DFT results

Within r²SCAN, LiNbO3 (P4/mbm) (remark: doubtful: it includes the strain energy of another functional's geometry) is found to have an energy relative to the R3c structure of 113.5 meV/atom.